Simulation summary

formula; space group; case; method; remark; result
ZrTa2C3; Immm, No. 71; neutral C vacancy defect (site 2 of 2), 30-atom cell; PBEsol; -; mean density of states in a window of roughly ±0.4 eV centred on EF 0.288 states/eV per atom
LaAgIn5; P4/mmm, No. 123; neutral In vacancy defect (11-fold site), 28-atom cell; r²SCAN; -; mean density of states in a window of roughly ±0.4 eV centred on EF 0.436 states/eV per atom
A15 Nb3Sn; Pm-3n; Co substituting for Sn, 1 in 8; HSE06; -; mean density of states in a window of roughly ±0.4 eV centred on EF 0.857 states/eV per atom
Y2TeS; P63/mmc; -; MS-B86bl; -; mean density of states in a window of roughly ±0.4 eV centred on EF 0.319 states/eV per atom
AgAl6; R-3m, No. 166; neutral Al vacancy defect (site 3 of 3), 28-atom cell; HSE06; -; mean density of states in a window of roughly ±0.4 eV centred on EF 0.310 states/eV per atom
ordered Ta1.5Nb0.5WRu; Pmm2, No. 25; neutral Ta vacancy defect (site 2 of 3), 32-atom cell; HSE06; -; mean density of states in a window of roughly ±0.4 eV centred on EF 0.422 states/eV per atom
TaBSe; R-3m, No. 166; neutral Ta vacancy defect, 24-atom cell; optB88-vdW; -; mean density of states in a window of roughly ±0.4 eV centred on EF 0.314 states/eV per atom
ordered Hf0.5Ti0.5S1.5Se0.5; P-1, No. 2; -; rVV10; doubtful: it relaxed to a cell whose proportions differ from the given one's by over 8%; mean density of states in a window of roughly ±0.4 eV centred on EF 0.206 states/eV per atom
NiBi2O6; Pnnm, No. 58; neutral Bi self-interstitial, 36-atom cell; LDA; -; mean density of states in a window of roughly ±0.4 eV centred on EF 0.282 states/eV per atom
Ag4CuAl3; P2/m, No. 10; neutral Al vacancy defect (next to 8 Ag and 4 Al), 32-atom cell; LDA; -; mean density of states in a window of roughly ±0.4 eV centred on EF 0.278 states/eV per atom
Pd2AgSe4; Fd-3m, No. 227; neutral Se vacancy defect, 56-atom cell; SCAN+rVV10; -; mean density of states in a window of roughly ±0.4 eV centred on EF 0.454 states/eV per atom
TiRhPdCu; Pmmm, No. 47; neutral Pd on the Ti site, 32-atom cell; HISS; -; mean density of states in a window of roughly ±0.4 eV centred on EF 0.251 states/eV per atom
α-molybdenum diboride; P6/mmm, No. 191; Nb substitutional on Mo, 5.56% Nb; PBEsol; -; mean density of states in a window of roughly ±0.4 eV centred on EF 0.471 states/eV per atom
gamma2-Mn5Al8; R3m; Mo substituting for Al (next to 8 Al and 3 Mn), 1 in 16; r²SCAN; -; "mean density of states in a window of roughly ±0.4 eV centred on EF 0.474 states/eV per atom; spin polarization near EF -21.98 %; total spin moment ms of the cell 30.82 μ_B; highest spin moment of any atom 3.359 μ_B"
TiMoSn; I4/mmm, No. 139; neutral Mo on the Ti site, 30-atom cell; PBEsol; -; mean density of states in a window of roughly ±0.4 eV centred on EF 0.798 states/eV per atom
ordered Hf0.5Zr0.5Ir3; P4/mmm, No. 123; W substitutional on Zr, 1 in 4; r2SCAN+SOC; -; mean density of states in a window of roughly ±0.4 eV centred on EF 0.601 states/eV per atom